According to PBEsol, the (010) surface of Ge2STe [Cm] (6.0 Å film) has an E_vac − E_CBM of 4.23 eV. At the rev-vdW-DF2 level, a sheet of Cu2WS2Se2 [Fmm2] (2 layers) (remark: doubtful) shows an E_vac − E_CBM of 4.51 eV.